## Ta2W3S10 (space group Cm, no. 8)
r²SCAN-L results
remark: doubtful: it includes the strain energy of another functional's geometry
E_f: -1.01 eV atom⁻¹

## CuAlTe2 (space group Pm)
r²SCAN+D3(BJ) results
E_f: -0.33 eV atom⁻¹

## tetragonal ruthenium sesquisilicide
WC results
remark: doubtful: it includes the strain energy of another functional's geometry
E_f: -0.63 eV atom⁻¹

## RuRhCoAl (space group P3m1)
DFT-LDA results
remark: doubtful: it includes the strain energy of another functional's geometry
E_f: -0.15 eV atom⁻¹

## SrCd2 (space group Imma, no. 74)
r²SCAN results
E_f: -0.38 eV atom⁻¹

## Zn3Sb2O6 (space group P21/c, no. 14)
GGA-PBEsol results
E_f: -1.38 eV atom⁻¹

## Pt8PdAl2 (space group C2/m)
PET-OMat-S (machine-learned potential) results
E_f: -0.49 eV atom⁻¹

## Ba2CaUO6 (space group P21/c, no. 14)
GGA-PBEsol results
E_f: -3.19 eV atom⁻¹
experiment: Ba2CaUO6 (perovskite type): formation enthalpy -3295.8 kJ/mol (298.15 K, solution calorimetry)

## ordered MoAs1.5P0.5 (space group P1, no. 1)
PET-OMat-S (machine-learned potential) results
E_f: -0.25 eV atom⁻¹

## Sr2Cu2HfSe5 (space group C2/m, no. 12)
GGA-PBEsol results
E_f: -1.26 eV atom⁻¹

## PrAu2Si2 (space group I4/mmm, no. 139)
MACE-MPA-0 (machine-learned potential) results
E_f: -0.63 eV atom⁻¹

## Ti5Ru6As (space group Immm)
GGA-PBEsol results
E_f: -0.69 eV atom⁻¹

## CsLiCdTe2 (space group I-4m2)
GGA-PBEsol results
E_f: -0.89 eV atom⁻¹

## Ba2Zn6In (space group P-3m1, no. 164)
HSE results
E_f: -0.19 eV atom⁻¹

## KNaCdSnS4 (space group I-4, no. 82)
HSE results
E_f: -0.94 eV atom⁻¹

## MnCo2NiPt4 (space group Fmm2, no. 42)
r²SCAN results
E_f: -0.27 eV atom⁻¹

## AgInBi (space group F-43m, no. 216)
r²SCAN results
E_f: 0.06 eV atom⁻¹

## Pb3ZnSTeSe2 (space group Amm2, no. 38)
GGA-PBEsol results
E_f: -0.40 eV atom⁻¹

## CsRb2Au3As2 (space group R-3m)
PET-OMat-S (machine-learned potential) results
E_f: -0.52 eV atom⁻¹

## ordered K0.25Na0.75NbO3 (space group Im-3m, no. 229)
GGA-PBEsol results
E_f: -2.60 eV atom⁻¹

## Cd2HgO3 (space group R-3m, no. 166)
GGA-PBEsol results
E_f: -0.84 eV atom⁻¹

## ordered Cu2GeTe2.5Se0.5 (space group P1, no. 1)
AM05 results
remark: doubtful: it includes the strain energy of another functional's geometry
E_f: -0.04 eV atom⁻¹

## Y3Sb2Te (space group P-3m1, no. 164)
r²SCAN+D3(BJ)-ATM results
E_f: -1.52 eV atom⁻¹

## SrMg2Ag (space group Cmcm, no. 63)
GGA-PBEsol results
E_f: -0.22 eV atom⁻¹

## Fe3Pt5Co2 (space group P2/m, no. 10)
BEEF-vdW results
E_f: -0.18 eV atom⁻¹

## Ba2Ag (space group P-3m1, no. 164)
TM results
remark: doubtful: it includes the strain energy of another functional's geometry
E_f: 0.02 eV atom⁻¹

## ordered Sb2S0.5Te2.5 (space group C2/m, no. 12)
r²SCAN+D3(BJ) results
E_f: -0.16 eV atom⁻¹

## Lu4SiCCl4 (space group P2/m)
rev-vdW-DF2 results
E_f: -1.59 eV atom⁻¹

## Mg2Zn4In3GaO12 (space group Pm)
GGA-PBEsol results
E_f: -1.72 eV atom⁻¹

## Ta6FeIr (space group Pm-3)
r²SCAN results
E_f: -0.23 eV atom⁻¹

## Hf2Mo3Si4 (space group P21/c, no. 14)
r²SCAN+SOC results
remark: doubtful: it includes the strain energy of another functional's geometry
E_f: -0.67 eV atom⁻¹

## hexagonal YGaO3 (space group P63cm, no. 185)
r²SCAN results
E_f: -3.00 eV atom⁻¹